Calculated properties

## S2 Ti1, free-standing 2D crystal, at the lattice parameters of ZrS2
PET-OMAD-S (machine-learned potential) results
remark: without LO-TO splitting
top optical phonon: 315 cm-1

## cubic perovskite PbZrO3, relaxed from Pm-3m
HSE06@PBE results
computed band gap: 3.5 eV

## Cu2 Ni1 (space group I4/mmm)
DFT-PBEsol results
resistivity times mean free path, ρλ (along c): 8.483 10⁻¹⁶ Ω m²

## Mo1 Se4 W1 (space group P-6m2), ε_biax = +1% in the (0001) plane
GLLB-SC results
mean electron mass: 0.54 m_e